Computed values

According to PBEsol, a neutral Rh vacancy in RhF3 (R-3c) (32-atom cell) has an avg. 1NN radial relaxation around the defect (+ outward, − inward) of 0.084 Å and a greatest distance moved by any host atom of 0.127 Å.
At the PBEsol level, a neutral nickel vacancy (VNi) in Be3Ni (I4/mmm) (periodic cell with 36 atoms) shows an avg. 1NN radial relaxation around the defect (+ outward, − inward) of -0.014 Å and a greatest distance moved by any host atom of 0.253 Å.
According to r²SCAN, a neutral platinum vacancy (VPt) in Ir7Pt (Cmmm) (periodic cell with 32 atoms) has an avg. 1NN radial relaxation around the defect (+ outward, − inward) of -0.054 Å and a greatest distance moved by any host atom of 0.072 Å.
At the PBE level, a neutral S-on-Cu antisite in sulvanite-type Cu3TaS4 (P-43m) (32-atom cell) shows an avg. 1NN radial relaxation around the defect (+ outward, − inward) of 0.316 Å and a greatest distance moved by any host atom of 0.891 Å.
At the PBE+D3(BJ) level, a neutral phosphorus-on-niobium antisite (PNb) (next to 6 P) in NbPBr (P-6m2) (24-atom simulation cell, -0.75% equibiaxial strain parallel to (0001)) shows an avg. 1NN radial relaxation around the defect (+ outward, − inward) of 0.514 Å and a greatest distance moved by any host atom of 0.542 Å.
At the r²SCAN level, a neutral hafnium vacancy (VHf) in MgHf (R-3m) (periodic cell with 32 atoms) shows an avg. 1NN radial relaxation around the defect (+ outward, − inward) of 0.011 Å and a greatest distance moved by any host atom of 0.059 Å.
At the r²SCAN level, a neutral tungsten vacancy (VW) in WMoC (I-4m2) (periodic cell with 30 atoms) shows an avg. 1NN radial relaxation around the defect (+ outward, − inward) of -0.037 Å and a greatest distance moved by any host atom of 0.153 Å.
At the PBEsol level, a neutral silicon-on-platinum antisite (SiPt) in orthorhombic PtSi (Pnma) (periodic cell with 32 atoms) shows an avg. 1NN radial relaxation around the defect (+ outward, − inward) of 0.015 Å and a greatest distance moved by any host atom of 0.204 Å.
According to PBE, a neutral tin-on-zinc antisite (SnZn) in ZnSnO3 (R32) (periodic cell with 40 atoms) has an avg. 1NN radial relaxation around the defect (+ outward, − inward) of -0.004 Å and a greatest distance moved by any host atom of 0.259 Å.
At the r²SCAN level, a neutral tungsten vacancy (VW) (next to 3 Ge and 7 Si) in W3GeSi5 (Fmm2) (periodic cell with 27 atoms) shows an avg. 1NN radial relaxation around the defect (+ outward, − inward) of -0.023 Å and a greatest distance moved by any host atom of 0.181 Å.
At the PBEsol level, a neutral N vacancy in Ga2NP (P3m1) (36-atom cell) shows an avg. 1NN radial relaxation around the defect (+ outward, − inward) of -0.084 Å and a greatest distance moved by any host atom of 0.825 Å.
According to PBEsol, a neutral Sb-on-As antisite in In3AsSb2 (P3m1) (24-atom cell) has an avg. 1NN radial relaxation around the defect (+ outward, − inward) of 0.120 Å and a greatest distance moved by any host atom of 0.165 Å.
At the PBEsol level, a neutral Pb-on-Sn antisite in PbB2SnO6 (R-3) (40-atom cell) shows an avg. 1NN radial relaxation around the defect (+ outward, − inward) of 0.092 Å and a greatest distance moved by any host atom of 0.096 Å.
At the PBEsol level, a neutral P vacancy (site 2 of 2) in In3P2As (P3m1) (24-atom cell) shows an avg. 1NN radial relaxation around the defect (+ outward, − inward) of -0.197 Å and a greatest distance moved by any host atom of 0.513 Å.
At the r²SCAN level, a neutral zirconium vacancy (VZr) (site 1 of 2) in HfZr3N4 (Imm2) (periodic cell with 32 atoms) shows an avg. 1NN radial relaxation around the defect (+ outward, − inward) of 0.097 Å and a greatest distance moved by any host atom of 0.098 Å.
At the PBE level, a neutral tin vacancy (VSn) (site 2 of 3) in Sn3Ge6Si (Cm) (periodic cell with 30 atoms) shows an avg. 1NN radial relaxation around the defect (+ outward, − inward) of -0.475 Å and a greatest distance moved by any host atom of 0.497 Å.
At the PBEsol level, a neutral K vacancy (next to 2 Br and 4 Cl) in K2BrCl (P4/mmm) (32-atom cell) shows an avg. 1NN radial relaxation around the defect (+ outward, − inward) of 0.134 Å and a greatest distance moved by any host atom of 0.188 Å.
According to PBEsol, a neutral germanium-on-tin antisite (GeSn) in SnGe3 (P6_3mc) (periodic cell with 32 atoms) has an avg. 1NN radial relaxation around the defect (+ outward, − inward) of -0.115 Å and a greatest distance moved by any host atom of 0.134 Å.
According to PBE, a neutral titanium vacancy (VTi) in TiNbRu2 (Fm-3m) (periodic cell with 32 atoms) has an avg. 1NN radial relaxation around the defect (+ outward, − inward) of -0.002 Å and a greatest distance moved by any host atom of 0.074 Å.
At the PBEsol level, a neutral sodium vacancy (VNa) (4-fold site) in Na2S (Pnma) (periodic cell with 24 atoms) shows an avg. 1NN radial relaxation around the defect (+ outward, − inward) of 0.091 Å and a greatest distance moved by any host atom of 0.322 Å.
According to PBEsol, a neutral As-on-Al antisite (site 3 of 3) in GaAl5As6 (Pmm2) (24-atom cell) has an avg. 1NN radial relaxation around the defect (+ outward, − inward) of 0.128 Å and a greatest distance moved by any host atom of 0.131 Å.
According to PBE, a neutral zinc-on-phosphorus antisite (ZnP) in ZnSnPAs (R3m) (periodic cell with 28 atoms) has an avg. 1NN radial relaxation around the defect (+ outward, − inward) of 0.063 Å and a greatest distance moved by any host atom of 0.316 Å.
According to PBEsol, a neutral bismuth vacancy (VBi) (site 2 of 2) in Bi2ZrWO8 (C2) (periodic cell with 24 atoms) has an avg. 1NN radial relaxation around the defect (+ outward, − inward) of 0.183 Å and a greatest distance moved by any host atom of 0.577 Å.
According to PBE, a neutral phosphorus-on-arsenic antisite (PAs) in Ga2PAs (P-4m2) (periodic cell with 32 atoms) has an avg. 1NN radial relaxation around the defect (+ outward, − inward) of -0.065 Å and a greatest distance moved by any host atom of 0.068 Å.